ZrTi3Si2Ge2 (space group Pm, no. 6) by MACE-MPA-0 (machine-learned potential) => compression modulus 150 GPa
Ag3Cu4Al5 (space group Cmm2, no. 35), at 10 GPa by DFT-PBEsol => longest Al–neighbour distance in the first coordination sphere 3.124 angstrom, ΔV/V_0 -7.207 %
PbCdSSe (space group Pmm2, no. 25), on the lattice of PbMgSSe by DFT-PBE => density of states N(E) averaged over approximately E_F ± 0.2 eV 0.074 states/eV per atom
Pt3Pb2TeS (space group R3m, no. 160), +1.5% biaxial strain in the (0001) plane, other dimensions held by DFT-PBE => mean NN distance 2.566 angstrom, minimum distance from Te to its nearest neighbors 2.602 angstrom, longest Te–neighbour distance in the first coordination sphere 2.602 angstrom
TaSiC2 (space group R3m, no. 160) by DFT-PBEsol => (ρλ)_ab 16.60 10⁻¹⁶ Ω m², c-axis resistivity–mean free path product 12.50 10⁻¹⁶ Ω m²
Ta2Cu (space group P4/mmm) by DFT-PBEsol (remark: doubtful: it includes the strain energy of another functional's geometry) => enthalpy of formation 0.7 eV/atom
TiWO4 (space group I-4m2, no. 119), on the lattice of NbWO4 by DFT (LDA) => density of states N(E) averaged over approximately E_F ± 0.2 eV 0.391 states/eV per atom
CoNi4Cu5 (space group P-6m2, no. 187) by DFT-PBEsol => unit cell dimension a 2.466 angstrom, c 20.55 angstrom, D_calc 9.384 g/cc, mean NN distance 2.466 angstrom, minimum distance from Co to its nearest neighbors 2.466 angstrom, longest Co–neighbour distance in the first coordination sphere 2.517 angstrom
AlB7P8 (space group Imm2, no. 44), at 1 GPa by PBE+D3(BJ) => unit cell dimension a 3.262 angstrom, length of lattice vector b 26.63 angstrom, c 5.752 angstrom, D_calc 2.329 g/cc, mean NN distance 1.877 angstrom, minimum distance from Al to its nearest neighbors 2.062 angstrom
MgZn3S4 (space group Pm-3m) by DFT-PBE (remark: doubtful) => density of states N(E) averaged over approximately E_F ± 0.2 eV 0.078 states/eV per atom
Zn2PBr, free-standing 2D crystal by HSE06@PBE (remark: doubtful) => EA 3.6 eV
TaReS3Te (space group P3m1, no. 156) by optB88-vdW => density of states N(E) averaged over approximately E_F ± 0.2 eV 0.879 states/eV per atom